* rhombohedral Ga₄Pt₃Pd [R3, No. 146]: DFT (r2SCAN) average Bader charge of Pd -0.43 e, average Bader charge of Pt -0.86 e, average Bader charge of Ga 0.76 e